amorphous InGaZnO4, Zn atom (neighbours O at 1.90, 1.90, 1.97 and 2.12 Å; nearest metal Zn at 2.78 Å; 4.67 Å from the defect) at an O vacancy (charge +1; the missing O was bonded to 2 Ga and 1 Zn; nearest metals Ga at 2.3 Å, Zn at 2.7 Å, Ga at 3.2 Å, Ga at 3.3 Å and Zn at 3.5 Å) by r²SCAN (remark: a learned potential made the glass; this form is never the stable one in HSE06) → atomic s spin population ρs in the PAW sphere -0.003 electrons, on-site p spin magnetisation within the PAW radius -0.002 electrons, local d spin magnetization in the PAW sphere 0.009 electrons